Mg2IrPd [P4/mmm] by r2SCAN meta-GGA => magnitude of e²qQ/h at the Ir site 187 MHz, highest nuclear quadrupole resonance frequency of iridium 93.7 MHz
SrCaAgAu [Amm2] by r2SCAN meta-GGA => Au-site V_zz -13.6 ×10²¹ V/m², Au-site field-gradient asymmetry parameter 0.19
VCoNi2 [Amm2] by r²SCAN+SOC => MCA constant 0.032 MJ/m³, magneto-crystalline anisotropy energy E_MCA 0.0057 meV per magnetic atom
AgPd2O4 [C2/m] by HSE06 hybrid DFT => calculated bandgap energy 0.28 eV
Cr₂PaMoO₈ [C2] by r²SCAN+U => Pa magnetic moment 0.06 μB, Mo magnetic moment 0.69 μB
VRh₃Pt₂ [Cmmm] by r2SCAN meta-GGA => V-site field-gradient asymmetry parameter 0.14
modified spinel magnesium orthosilicate by r2SCAN meta-GGA => Fröhlich α (holes) 7.69
inverse spinel MgGa2O4 [Imma], Mg on Ga's site, site 4a at 0 0 0, in the growth that favours it most by r²SCAN with HSE06 band edges (remark: further charges may be stable) => midgap formation energy 0.60 eV
Sr₂PdIrO₆ [C2/m] by r²SCAN+SOC => MCA constant 2.48 MJ/m³, magneto-crystalline anisotropy energy E_MCA 2.1 meV per magnetic atom
Pd₂AuF₁₁ [Ibam], 197Au Mössbauer spectrum by r²SCAN+rVV10 => nuclear quadrupole splitting of Au -2.97 mm/s, Au-site V_zz -27.2 ×10²¹ V/m², Au-site field-gradient asymmetry parameter 0.44
grumiplucite (Bi2HgS4) [C2/m] by r²SCAN+SOC (remark: The undoped crystal's own electrons and holes change the coefficient by 10 μV/K or more up to 10¹⁸ per cm³ at 900 K, and the second set's often at heavier doping and lower temperature too. Those values hang on the gap, and on giving electrons and holes the same relaxation time. r2SCAN usually makes a gap too narrow. HSE06 gives these bands a gap of 1.35 eV) => undoped Seebeck coefficient along the third-best conducting direction at 900 K 42 μV K⁻¹
La₂MgIn₂ [P4/mbm] by r2SCAN meta-GGA => magnitude of e²qQ/h at the Mg site 6.17 MHz, highest nuclear quadrupole resonance frequency of magnesium 1.85 MHz